1. Al7BN8 in Cm, Co on Al's site, an ordered alloy, on the 4b site with 4 N neighbours at a mean 1.90 Å: DD-RSH-CAM (remark: less sure for a partly filled d or f shell; a charge may not be stable; this method missed its lab check) E(-/2-) - E_VBM 5.78 eV, E_CBM - E(-/2-) 0.12 eV
2. baddeleyite-type hafnium(IV) oxide, Si substituting for Hf paired with Nb substituting for Hf, net spin 1 μB at charge -2 and 2 μB at charge -3: r2SCAN (remark: may be a broken-symmetry spin state; the pair isn't bound at some charges; this method missed its lab check) E(2-/3-) - E_VBM 4.52 eV, E_CBM - E(2-/3-) 0.06 eV
3. YAG (yttrium aluminium garnet) in Ia-3d, #230, Sr substituting for Y: DD-RSH-CAM (remark: a charge may not be stable; the host's gap may be too wide; this method missed its lab check) E(0/-) - E_VBM 2.12 eV, E_CBM - E(0/-) 5.96 eV
4. HfZrO4 (hafnium zirconate) in Pc, #7, La substituting for Zr paired with C substituting for O, an ordered alloy, in its lowest form at each charge: HSE06 (remark: its two charges lie on unlike sites or axes; not checked against measurements) E(0/-) - E_VBM 3.27 eV, ∂(ε(0/-1) − E_VBM)/∂P 4 meV/GPa, pressure coefficient of the energy separation from the (0/-1) level up to the CBM 7 meV/GPa
5. α-Al2O3 in R-3c, Y on Al's site next to a vacancy of O, net spin 1 μB at charge +3 and 0 μB at charge +2: HSE06 E(3+/2+) - E_VBM 0.26 eV, E_CBM - E(3+/2+) 7.85 eV
6. rhombohedral aluminium trifluoride, S substituting for F: DD-RSH-CAM (remark: an unsure finite-size correction; the carriers may be the host's own; a charge may not be stable; the host's gap may be too wide; this method missed its lab check) E(5+/3+) - E_VBM 4.23 eV, E_CBM - E(5+/3+) 11.30 eV
7. 2H-molybdenum(IV) selenide, interstitial Co: DD-RSH-CAM (remark: a lower state may be missing; less sure for a partly filled d or f shell; a charge may not be stable; this method missed its lab check) E(+/0) - E_VBM 1.15 eV, E_CBM - E(+/0) 0.24 eV, E(0/-) - E_VBM 1.22 eV, E_CBM - E(0/-) 0.16 eV
8. sinoite (disilicon dinitride oxide), Cu substituting for Si, net spin 3 μB at charge 0 and 2 μB at charge -1: r2SCAN (remark: this method missed its lab check) E(0/-) - E_VBM 0.95 eV, E_CBM - E(0/-) 4.68 eV
9. oxygen adatom on a single layer of SnO in vacuum, with no substrate: r2SCAN+rVV10 + spin-orbit coupling (remark: the adatom has sunk in, nearly as a split interstitial; such values missed their lab check) E(2+/0) - E_VBM 0.17 eV, E_CBM - E(2+/0) 3.24 eV, (+2/0) transition level referenced to vacuum -5.69 eV
10. zinc-blende GaAs in F-43m, Si on As's site next to a vacancy of Ga, net spin 0 μB at charge 0 and 1 μB at charge -1: DD-r2SCAN (remark: it has rearranged away from the named sites; the same atoms are lower as another defect; one charge is never the lowest (negative U)) E(0/-) - E_VBM 0.48 eV, E_CBM - E(0/-) 0.87 eV
11. monoclinic gallium sesquioxide, O vacancy paired with Ca substituting for Ga, on the O site with 3 Ga neighbours at a mean 1.91 Å and the Ga site with 6 O neighbours at a mean 2.00 Å, net spin 1 μB at charge 0 and 0 μB at charge -1, in a metastable form at charge -1: r2SCAN (remark: one charge is never the lowest (negative U); this method missed its lab check) E(0/-) - E_VBM 2.31 eV, E_CBM - E(0/-) 0.71 eV
12. zinc blende ZnSe, interstitial H, net spin 0 μB at charge +1 and 1 μB at charge 0: HSE06 (remark: one charge is never the lowest (negative U)) E(+/0) - E_VBM 2.23 eV, E_CBM - E(+/0) 0.19 eV
13. MgZnO2 in Pmc21, interstitial Au, an ordered alloy: HSE06 (remark: a lower state may be missing; spin-orbit coupling matters here, and is left out; less sure for a partly filled d or f shell; a charge may not be stable; the host's gap may be too narrow; this method missed its lab check) E(2+/+) - E_VBM 0.30 eV, E_CBM - E(2+/+) 3.57 eV
14. hexagonal lanthanum sesquioxide, Fe substituting for La, net spin 5 μB at charge +4 and 4 μB at charge +3: HISS (remark: the same atoms are lower as another defect; may be a broken-symmetry spin state; the host itself traps this carrier about as well; this method missed its lab check) E(4+/3+) - E_VBM 0.42 eV, E_CBM - E(4+/3+) 5.48 eV
15. 4H-carborundum, Si vacancy paired with As substituting for Si, on the hexagonal site of Si and the quasi-cubic site of Si, net spin 3 μB at charge 0 and 2 μB at charge -1, in a metastable form at charge -1: r2SCAN (remark: the same atoms are lower as another defect; the spin is unsure; this method missed its lab check) E(0/-) - E_VBM 1.52 eV, E_CBM - E(0/-) 1.08 eV
16. diamond cubic Si in Fd-3m, Au on Si's site next to interstitial O, in its lowest form at each charge: r2SCAN E(0/-) - E_VBM 0.55 eV, ∂(ε(0/-1) − E_VBM)/∂P -3 meV/GPa, pressure coefficient of the energy separation from the (0/-1) level up to the CBM -15 meV/GPa